Calculated properties

r2SCAN predicts that LiLa(CN$_{2}$)$_{2}$ (P2$_{1}$/m) has a ρ of 3.67 g/cm^3, an energy above the convex hull of competing phases of -4 meV atom⁻¹ and a cohesive energy of 5.86 eV atom⁻¹.
r2SCAN predicts that HfV$_{2}$H$_{4}$ (I4$_{1}$/a) has a formation enthalpy of -0.35 eV atom⁻¹.